{"formula": "Ag2MgSe4Ti", "sg": "I-4", "case": "sheared by +0.75% between the [110] and [001] axes", "xc": "TPSSh", "calculated smallest direct gap [eV]": 2.149}
{"formula": "cinnabar-type HgO", "case": "under biaxial strain of +4.5% in the (11-20) plane", "xc": "rVV10", "calculated smallest direct gap [eV]": 1.134}